Computed values

formula, space group, functional, remark, result
Cr2S2IBr, Pmm2, r²SCAN+rVV10, -, magnitude of C_Q(Br) 161 MHz; highest-frequency Br NQR line 80.9 MHz
copper chromium diselenide, R3m, DFT-r2SCAN, -, maximum spin moment within an atomic sphere 2.95 μ_B
Pd2FrF5, Imma, DFT-HSE06, -, theoretical band gap 2.7 eV
CeRaBr4, C2/c, r²SCAN+U, -, average atomic basin volume of radium from Bader analysis 32.0 Å3; average atomic basin volume of cerium from Bader analysis 22.9 Å3; average atomic basin volume of bromine from Bader analysis 38.3 Å3
AlZn4Y5, P4/mmm, DFT-r2SCAN, -, 11 component of the elastic stiffness tensor in Voigt notation 102 GPa; 12 component of the elastic stiffness tensor in Voigt notation 44.6 GPa; 13 component of the elastic stiffness tensor in Voigt notation 50.3 GPa; 33 component of the elastic stiffness tensor in Voigt notation 99.5 GPa; 44 component of the elastic stiffness tensor in Voigt notation 55.5 GPa; 66 component of the elastic stiffness tensor in Voigt notation 54.0 GPa
In2AgNa3, Fd-3m, DFT-r2SCAN, "metallic, and in good metals electrons carry most of the heat", ratio of bulk to shear moduli (K/G) 1.88; longitudinal elastic wave velocity (v_l) 3.15 km s⁻¹; transverse sound velocity 1.75 km s⁻¹; average acoustic velocity 1.95 km s⁻¹; characteristic Debye temperature Θ 195 K; theoretical minimum κ_L 0.42 W m⁻¹ K⁻¹
K2MgMo2O8·2H2O, P-1, DFT-r2SCAN, -, average K Bader charge 0.88 e; average Mg Bader charge 1.78 e; average Mo Bader charge 2.69 e; average O Bader charge -1.15 e; average H Bader charge 0.64 e
GaRu5Sc2Si2, P4/mbm, DFT-r2SCAN, -, scandium 3d occupation number per atom 1.7; centroid of the occupied Sc 3d PDOS (E_F = 0) -2.09 eV; ruthenium 4d occupation number per atom 7.5; centroid of the occupied Ru 4d PDOS (E_F = 0) -2.28 eV; gallium 4s occupation number per atom 1.1; centroid of the occupied Ga 4s PDOS (E_F = 0) -6.92 eV